Calculated properties

Compound	Case	Functional	Remark	Result
a-In–Ga–Zn–O with cation ratio In:Ga:Zn = 1:3:6	Zn atom (bonded to 3 O and 1 H; to 4 O without the defect; 1.93 Å from the defect) at an O vacancy holding one H (charge -1; as H on metal; the missing O was bonded to 2 In, 1 Ga and 1 Zn; nearest metals In at 2.0 Å, Zn at 2.0 Å, Ga at 2.5 Å, In at 2.6 Å and Zn at 3.1 Å)	HSE06 on r²SCAN geometries	such values missed their lab check; a learned potential made the glass; the structure isn't a minimum in HSE06; metals trap two of the electrons, and in HSE06 such forms are almost never as stable as charge +1; includes a lasting rearrangement of the glass	⁶⁷Zn NMR quadrupolar coupling parameter C_Q 42.6 MHz
amorphous phase of InGaZnO₄ (270 K/ps quench)	Zn atom (bonded to 4 O at 1.92 to 1.97 Å), undefected host, quenched structure no. 2	LAK on r²SCAN geometries	such values missed their lab check; a learned potential made the glass; the sign means little, as η is near 1	⁶⁷Zn NMR quadrupolar coupling parameter C_Q 14.8 MHz
amorphous In-Ga-Zn oxide (In:Ga:Zn = 1:1:4)	Zn atom (bonded to 4 O at 1.93 to 2.01 Å) (the higher in coupling of 2 such), defect-free, quenched sample 1	r2SCAN	such values missed their lab check; a learned potential made the glass	⁶⁷Zn NMR quadrupolar coupling parameter C_Q 16.6 MHz; electric-field-gradient (EFG) asymmetry η 0.85